Simulation summary

formula & space group & case & theory & result \\
\hline
chalcopyrite AgFeSe2 & I-42d & transition: Néel & r2SCAN linear response & paramagnetic Curie temperature θ$_p$ from linear-response theory -1138 K; energy width of the spin-wave dispersion from a linear-response (LR) calculation 143 meV; magnon velocity from linear response 60.3 km s⁻¹ \\
LiSbO$_3$ & R$\bar{3}$, rhombohedral & - & r2SCAN & ΔE$_f$ -1.82 eV per atom \\